First-principles data

HSE06 on r2SCAN+rVV10 geometries run on B1-phase GaN with Ca occupying 4.17% and Hf occupying 4.17% of cation sites, stress-free, one quasi-random Ga44Ca2Hf2N48 cell (remark: this method missed its lab check) finished: calculated electronic band gap (counting any defect levels) = 1.9 eV
HSE06 on r2SCAN+rVV10 geometries run on Sc-doped polar orthorhombic Hf0.5Zr0.5O2 (Pca2₁) with Sc on 6.25% of cation sites and charge-compensating vacancies on 1.56% of O sites, (111) film at +2% biaxial strain, one quasi-random Hf15Zr15Sc2O63 cell (remark: not checked against measurements) finished: calculated electronic band gap (counting any defect levels) = 5.1 eV
HSE06 on r2SCAN+rVV10 geometries run on polar orthorhombic (Pca21) Hf0.25Zr0.75O2 with uncompensated vacancies on 1.56% of the O sites, stress-free, one quasi-random Zr24Hf8O63 cell, lowest unconstrained path found for polarization reversal in 32 formula units finished: calculated electronic band gap (at the transition state) = 2.3 eV
r2SCAN+rVV10 run on monoclinic P21/c Hf0.5Zr0.5O2 with 3.12% cation-site Ba doping and 1.56% of O sites vacant for charge compensation, clamped to the polar phase's (111) plane at +3% biaxial strain, in its own lowest orientation, one quasi-random Zr16Hf15BaO63 cell (remark: not checked against measurements) finished: calculated electronic band gap (counting any defect levels) = 4.3 eV
DFT (LDA) run on antipolar orthorhombic (Pbca) Hf0.5Zr0.5O2 with Er on 12.5% of the cation sites and compensating vacancies on 3.12% of the O sites, stress-free, one quasi-random Hf14Zr14Er4O62 cell (remark: not checked against measurements; 4f levels left out) finished: calculated electronic band gap (counting any defect levels) = 3.7 eV
DFT (r2SCAN) run on tetragonal (P42/nmc) ZrO2 with Ga on 12.5% of the cation sites and compensating vacancies on 3.12% of the O sites, clamped to the polar phase's (001) plane at 0% biaxial strain, in its own lowest orientation, one quasi-random Zr28Ga4O62 cell (remark: not checked against measurements; the tetragonal cell is distorted, and is tetragonal only on average) finished: calculated electronic band gap (counting any defect levels) = 4.3 eV
HSE06 on r2SCAN+rVV10 geometries run on tetragonal (P42/nmc) HfO2 with Al on 12.5% of the cation sites and compensating vacancies on 3.12% of the O sites, with the dopants filling adjacent cation planes in turn, normal to the polar phase's b axis, stress-free, Hf28Al4O62 cell (remark: not checked against measurements) finished: calculated electronic band gap (counting any defect levels) = 5.9 eV
HSE06 on r2SCAN+rVV10 geometries run on w-ZnO:Mg with Mg at 4.17% of cation sites, stress-free, one quasi-random Zn46Mg2O48 cell, uniform polarization reversal through the layered hexagonal structure finished: calculated electronic band gap (at the transition state) = 2.8 eV
HSE06 on r2SCAN+rVV10 geometries run on polar orthorhombic Hf0.5Zr0.5O2 whose cation sites are 6.25% Al and 3.12% Ce, with 1.56% of the O sites vacant to compensate, stress-free, one quasi-random Zr15Hf14Al2CeO63 cell, uniform polarization reversal with the polar and spacer layers swapping roles finished: calculated electronic band gap (at the transition state) = 3.6 eV
r2SCAN+rVV10 run on wurtzite GaN with Sc on 25% of the cation sites, (0001) film at +3% biaxial strain, one quasi-random Ga36Sc12N48 cell (remark: the same calculation in HSE06 missed its lab check) finished: calculated electronic band gap (counting any defect levels) = 2.4 eV
HSE06 on r2SCAN+rVV10 geometries run on (La, Ta) co-doped monoclinic Hf0.5Zr0.5O2 (P21/c) with 6.25% La and 6.25% Ta on the cation sites, stress-free, one quasi-random Hf14Zr14La2Ta2O64 cell (remark: not checked against measurements) finished: calculated electronic band gap (counting any defect levels) = 5.1 eV
HSE06 on r2SCAN+rVV10 geometries run on wurtzite Al0.75Sc0.25N with Zr on 6.25% of the cation sites and compensating vacancies on 2.08% of the cation sites, (0001) film at -2% biaxial strain, one quasi-random Al32Sc12Zr3N48 cell (remark: this method missed its lab check) finished: calculated electronic band gap (counting any defect levels) = 3.5 eV
DD-PBE0 on r2SCAN+rVV10 geometries run on SrTiO3 (perovskite), (110) film clamped to the lattice of SrMoO3, space group P1 (remark: not checked against measurements; its symmetry isn't settled) finished: calculated electronic band gap = 3.6 eV
HSE06 on r2SCAN+rVV10 geometries run on B1-phase AlN with Zn occupying 16.7% and Hf occupying 16.7% of cation sites, stress-free, one quasi-random Al32Zn8Hf8N48 cell (remark: this method missed its lab check) finished: calculated electronic band gap (counting any defect levels) = 2.8 eV
HSE06 on r2SCAN+rVV10 geometries run on polar orthorhombic (Pca21) Hf0.5Zr0.5O2 with Cd on 9.38% of the cation sites and compensating vacancies on 4.69% of the O sites, stress-free, one quasi-random Zr15Hf14Cd3O61 cell (remark: not checked against measurements; the polar phase is strongly distorted; a more distorted form of the stress-free polar phase is lower) finished: calculated electronic band gap (counting any defect levels) = 4.8 eV
HSE06 on r2SCAN+rVV10 geometries run on titanium-doped HfO2, monoclinic P21/c polymorph, 9.38% cation-site doping, stress-free, one quasi-random Hf29Ti3O64 cell (remark: not checked against measurements) finished: calculated electronic band gap (counting any defect levels) = 4.6 eV
r2SCAN+rVV10 run on wurtzite BeO, 180° domain wall, (11-20) wall plane, the armchair inversion boundary, at +4% biaxial strain across the polar axis (remark: not checked against measurements; small changes of the gap are unreliable) finished: calculated electronic band gap (of a single domain, on the supercell's k-mesh) = 7.7 eV, calculated electronic band gap (with the walls, on the supercell's k-mesh) = 7.6 eV, ΔE_VBM relative to a single domain = 0.06 eV, conduction-band edge shift relative to a single domain = -0.04 eV
HSE06 on r2SCAN+rVV10 geometries run on polar orthorhombic (Pca21) HfO2 with Ca on 6.25% of the cation sites and compensating vacancies on 3.12% of the O sites, stress-free, one quasi-random Hf30Ca2O62 cell (remark: not checked against measurements) finished: calculated electronic band gap (counting any defect levels) = 5.2 eV
HSE06 on r2SCAN+rVV10 geometries run on layered hexagonal phase of AlN containing magnesium at 25% and titanium at 25% of the cation sites, constrained to stay flat, stress-free, one quasi-random Al24Mg12Ti12N48 cell (remark: this method missed its lab check) finished: calculated electronic band gap (counting any defect levels) = 1.8 eV
HSE06 on r2SCAN+rVV10 geometries run on GaN in the sodium chloride structure with Zn occupying 18.8% of the cation positions and 6.25% of the N positions left vacant to balance the charge, stress-free, one quasi-random Ga39Zn9N45 cell (remark: this method missed its lab check) finished: calculated electronic band gap (counting any defect levels) = 2.0 eV
DFT (LDA) run on monoclinic P21/c HfO2 with 6.25% cation-site Mg doping and 3.12% of O sites vacant for charge compensation, clamped to the polar phase's (001) plane at +2% biaxial strain, in its own lowest orientation, one quasi-random Hf30Mg2O62 cell (remark: not checked against measurements) finished: calculated electronic band gap (counting any defect levels) = 3.7 eV
HSE06 on r2SCAN+rVV10 geometries run on wurtzite AlN with Y on 4.17% of the cation sites, stress-free, one quasi-random Al46Y2N48 cell, lowest unconstrained path found for polarization reversal in 48 formula units finished: calculated electronic band gap (at the transition state) = 4.8 eV
HSE06 on r2SCAN+rVV10 geometries run on bilayer 3R-WS2 with stacking sequence AbA-BcB from bottom to top, at +2% biaxial strain, sites lettered from the bottom, anions in capitals (remark: not checked against measurements) finished: calculated electronic band gap = 1.4 eV
HSE06 on r2SCAN+rVV10 geometries run on tetragonal (P42/nmc) phase of HfO2 doped with Sc on 6.25% of cation sites, with 1.56% of the O sites vacant for charge compensation, clamped to the polar phase's (001) plane at -2% biaxial strain, in its own lowest orientation, one quasi-random Hf30Sc2O63 cell (remark: not checked against measurements) finished: calculated electronic band gap (counting any defect levels) = 5.8 eV
HSE06 on r2SCAN+rVV10 geometries run on polar orthorhombic (Pca21) HfO2 with Ca on 6.25% of the cation sites and compensating vacancies on 3.12% of the O sites, (001) film at -2% biaxial strain, one quasi-random Hf30Ca2O62 cell (remark: not checked against measurements) finished: calculated electronic band gap (counting any defect levels) = 5.2 eV
HSE06 on r2SCAN+rVV10 geometries run on rs-AlN with 8.33 cation% Lu, stress-free, one quasi-random Al44Lu4N48 cell (remark: this method missed its lab check) finished: calculated electronic band gap (counting any defect levels) = 4.3 eV
HSE06 on r2SCAN+rVV10 geometries run on w-AlN:La with La at 33.3% of cation sites, (0001) film at -2% biaxial strain, one quasi-random Al32La16N48 cell (remark: this method missed its lab check) finished: calculated electronic band gap (counting any defect levels) = 3.0 eV
HSE06 on r2SCAN+rVV10 geometries run on La-doped polar orthorhombic Hf0.5Zr0.5O2 (Pca2₁) with La on 6.25% of cation sites and charge-compensating vacancies on 1.56% of O sites, (001) film at -3% biaxial strain, one quasi-random Hf15Zr15La2O63 cell, uniform polarization reversal through the tetragonal structure (remark: the tetragonal structure is distorted) finished: calculated electronic band gap (at the transition state) = 5.4 eV
PBEsol with spin-orbit coupling run on 1L-SnTe in the SnS-type phase, at -2% biaxial strain, relaxed from a polar start (remark: not checked against measurements; it has no polar well) finished: calculated electronic band gap = 0.3 eV
r2SCAN+rVV10 run on HfO2, tetragonal, S.G. P42/nmc, 12.5% of cation sites occupied by Sn, stress-free, one quasi-random Hf28Sn4O64 cell (remark: not checked against measurements; the tetragonal cell is distorted, and is tetragonal only on average) finished: calculated electronic band gap (counting any defect levels) = 4.5 eV
r2SCAN+rVV10 run on antipolar orthorhombic Pbca ZrO2 with an aluminum cation fraction of 6.25% and a compensating oxygen-vacancy concentration of 1.56% of O sites, clamped to the polar phase's (001) plane at -1% biaxial strain, in its own lowest orientation, one quasi-random Zr30Al2O63 cell (remark: not checked against measurements) finished: calculated electronic band gap (counting any defect levels) = 4.2 eV
r2SCAN+rVV10 run on w-GaN:Yb with Yb at 25% of cation sites, stress-free, one quasi-random Ga36Yb12N48 cell (remark: the same calculation in HSE06 missed its lab check; 4f levels left out) finished: calculated electronic band gap (counting any defect levels) = 2.4 eV